First-principles data

Pb4Zn2Se5Te (P3m1) | DFT-r2SCAN | ΔEf: -0.53 eV per atom
Sc₃Au₄ (I4/mmm) | BLYP (remark: doubtful: it includes the strain energy of another functional's geometry) | ΔEf: -0.75 eV per atom
Co₂PtAl₄ (Imm2) | DFT-PBEsol | ΔEf: -0.41 eV per atom
CaIn2CdCl6 (R3) | DFT-HSE06 | ΔEf: -1.45 eV per atom
Zr₄B₂SbS (P6̄m2) | WC (remark: doubtful: it includes the strain energy of another functional's geometry) | ΔEf: -1.02 eV per atom
Ta₂Nb₃Pd (Cmmm) | MACE-MPA-0 (machine-learned potential) | ΔEf: -0.09 eV per atom
UIrSb (F4̄3m) | BEEF-vdW | ΔEf: -0.48 eV per atom
CsAg2TlSe2 (P-3m1) | GAM | ΔEf: -0.41 eV per atom
Co₃Pt₂Ni₃ (R3̄m) | DFT-r2SCAN | ΔEf: -0.01 eV per atom
MgCdB₄ (Fmmm) | PET-MAD-S 1.6 (machine-learned potential) | ΔEf: 0.13 eV per atom
PtHg4Cu3 (Pmmm) | DFT-PBEsol | ΔEf: 0.08 eV per atom
Au₄Ga (I4̄2m) | BEEF-vdW | ΔEf: 0.00 eV per atom
SnGe₃C₁₀ (R3m) | DFT-HSE06 (remark: doubtful: it includes the strain energy of another functional's geometry) | ΔEf: 0.86 eV per atom
Nb₂Ni (P4/nmm) | DFT-HSE06 (remark: doubtful: it includes the strain energy of another functional's geometry) | ΔEf: -0.08 eV per atom
SrPbSnO₄ (Cmcm) | DFT-r2SCAN | ΔEf: -2.06 eV per atom
TiRu₂Al₅ (Cm) | DFT-PBEsol | ΔEf: -0.32 eV per atom
BiPO₄ (I4₁/amd) | DFT-HSE06 | ΔEf: -2.02 eV per atom; vs experiment: BiPO4 (monoclinic, P21/c): formation enthalpy -1173 kJ/mol, or -2.026 eV/atom
AgS2TaO7 (Cmcm) | vdW-DF2 (remark: doubtful: it includes the strain energy of another functional's geometry) | ΔEf: -1.68 eV per atom
Fe₄Co₅ (I4/mmm) | DFT-PBEsol | ΔEf: 0.01 eV per atom
Mo3S4 (R-3) | LAK (remark: doubtful: it includes the strain energy of another functional's geometry) | ΔEf: -0.79 eV per atom
Sc₂GeTe (I4̄2d) | r2SCAN+D3(BJ) | ΔEf: -0.66 eV per atom
Al3P2As (P3m1) | DFT-PBEsol | ΔEf: -0.52 eV per atom
Y₆Co₄AgAu (I4/mmm) | DFT-HSE06 (remark: doubtful) | ΔEf: -0.46 eV per atom
Mg2Al2MnS6 (C2/m) | DFT-HSE06 (remark: doubtful: it includes the strain energy of another functional's geometry) | ΔEf: -1.28 eV per atom
Co2Cu3Ni3 (Pm) | r2SCAN+rVV10 (remark: doubtful: it includes the strain energy of another functional's geometry) | ΔEf: 0.07 eV per atom
Hg₂SSe (I4₁/amd) | DFT (LDA) (remark: doubtful: it includes the strain energy of another functional's geometry) | ΔEf: -0.10 eV per atom
MgCdSn₂O₄ (Cmmm) | DFT-HSE06 (remark: doubtful: it includes the strain energy of another functional's geometry) | ΔEf: -1.13 eV per atom
ScRu₂P₂ (I4/mmm) | RPA@r2SCAN | ΔEf: -0.92 eV per atom
InAl₃N₃Sb (Cm) | DFT (LDA) (remark: doubtful: it includes the strain energy of another functional's geometry) | ΔEf: -0.84 eV per atom
InGaAlP3 (I4mm) | SCAN (remark: doubtful: it includes the strain energy of another functional's geometry) | ΔEf: -0.14 eV per atom
CdSn₂ZnO₄ (Imm2) | vdW-DF-cx | ΔEf: -1.15 eV per atom
BGa3Al3Sb7 (R3m) | SevenNet-l3i5 (machine-learned potential) | ΔEf: -0.01 eV per atom